Computed values

| Formula | Space group | Theory | Unscreened free-electron (Drude) plasma energy [eV] | Lowest plasmon energy ħω_pl [eV] | Plasmonic quality factor −ε_1/ε_2 at 633 nm | Opaque-surface solar absorptance α_sol [%] | Visible light transmittance of a 10 nm film [%] | Average interband contribution to Im(ε) in the 800–2500 nm range |
|---|---|---|---|---|---|---|---|---|
| Cu₂NiTi | F-43m | r2SCAN | 4.87 | 6.75 | 0.07 | 41 | 21 | 29 |